* 4H-SiC, Mg on the C site, 4H, C k site, charge state +2, 2 unpaired electrons, off-site Mg, free-carrier scattering neglected, defect concentration 1×10²⁰ cm⁻³: r2SCAN + T-matrix and Boltzmann transport (remark: this method missed its lab check on dopants that give free carriers; leaves out scattering by the defect's spin or reorientation) average phonon-defect relaxation rate 1/τ at 2 THz, mass mismatch only 0.014 ns⁻¹, average phonon-defect relaxation rate 1/τ at 3 THz, mass mismatch only 0.073 ns⁻¹, average phonon-defect relaxation rate 1/τ at 4 THz, mass mismatch only 0.25 ns⁻¹, average phonon-defect relaxation rate 1/τ at 6 THz, mass mismatch only 1.7 ns⁻¹, average phonon-defect relaxation rate 1/τ at 8 THz, mass mismatch only 8.7 ns⁻¹, average phonon-defect relaxation rate 1/τ at 12 THz, mass mismatch only 8.1 ns⁻¹
* a-SiO2 with an OH site density of 4.1 sites/nm², HfCl4 adsorbed on a full inhibitor layer of acetic acid (bound by AcOH + OH* → C2H3O2* + H2O; 3.4 per nm²), 1.45 nm² supercell: transition-state theory on rev-vdW-DF2//r2SCAN+rVV10 (remark: not checked against measurements; one patch of a glass that a learned potential made; the slab has a lower form; with estimated vibrations) Arrhenius E_a for molecular desorption at 250 °C 1.11 eV, log10 of the molecular desorption rate constant in s⁻¹ at 150 °C 4.5, log10 of the molecular desorption rate constant in s⁻¹ at 250 °C 7.1, log10 of the molecular desorption rate constant in s⁻¹ at 350 °C 8.8
* baddeleyite-type (P21/c) ZrO2 with Sn substituting 3.12% of the cations and uncompensated vacancies on 3.12% of the O sites, σ = 0, single SQS configuration, Zr31SnO62: DFT-LDA (remark: not checked against measurements) total energy relative to the ferroelectric orthorhombic phase (Pca21) -40.9 meV per formula unit
* P on W's site in amorphous WN, mean over sites: DFT (r2SCAN) (remark: a learned potential made the glass) Bader charge of P 1.64 e, Bader volume of P 9.9 Å^3, local magnetic moment of P 0.0 μB, separation of the phosphorus atom from its closest neighbor 1.67 angstrom
* dissociative electron attachment to gas-phase InHF2 yielding H⁻ and InF2: B2GP-PLYP-D3(BJ)//ωB97X-D3(BJ) (remark: not checked against measurements) 0 K thermochemical threshold energy 2.31 eV
* the reaction CH3C(O)CHC(O)CHO* → CH3C(O)CHC(O)CO* + H* on Cu(111): rev-vdW-DF2 (remark: not checked against measurements) reaction energy relative to isolated adsorbed species, without coadsorbate interactions 0.46 eV
* H-decorated O vacancy near the interface of amorphous HfO2 on amorphous InGaZnO4, 2.4 Å deep in a-InGaZnO4, measured from interface 1: hybrid DFT (HSE06) (remark: one site in one model; includes a wider rearrangement of the stack; a lower structure may be missing; the passivant doesn't stay bonded at the defect; its depth differs with its charge; not checked against measurements) binding energy (positive if bound) relative to interstitial H 5.8 Å into the amorphous InGaZnO4, Fermi level at the VBM of amorphous InGaZnO4 0.08 eV, E_b(H) referenced to H interstitial 5.8 Å inside a-InGaZnO4, bound > 0, E_F = midgap of a-InGaZnO4 0.08 eV, binding energy (positive if bound) relative to interstitial H 5.8 Å into the amorphous InGaZnO4, Fermi level at the CBM of amorphous InGaZnO4 0.08 eV
* gaseous Y(EtCp), name: (ethylcyclopentadienyl)yttrium: ωB97M-V//ωB97X-D3(BJ) (remark: not checked against measurements) VDE (anion) 0.28 eV
* WO3 (#14), Al on the W site: hybrid DFT (HSE06) (remark: the host's gap is unsure) charge-state transition level (2+/3+) referenced to the VBM 0.51 eV, charge-state transition level (2+/3+) under the CBM 2.60 eV
* ordered In0.75Al0.25As (#215), C interstitial, ordered alloy, chemical potentials referenced to the elemental phases: r2SCAN+rVV10 with HSE06 band edges (remark: a lower state may be missing; not checked against measurements) defect formation enthalpy with the Fermi energy at midgap 4.41 eV, favoured charge state with the Fermi energy at the middle of the band gap 1 e
* Ti (#194), Ag diffusion by exchange with a vacancy, substituting for Ti, as a complex with a vacant Ti site: DFT (r2SCAN) (remark: this method missed its lab check on differences between solutes) diffusion activation energy at the equilibrium vacancy concentration 2.95 eV, extrinsic diffusion activation energy (fixed vacancy concentration) 0.62 eV
* the gas-phase dissociation Hf(OMe)4(AsH3) → Hf(OMe)3(AsH3) + OCH3: B2GP-PLYP-D3(BJ)//ωB97X-D3(BJ) (remark: not checked against measurements) BDE(0 K) 5.13 eV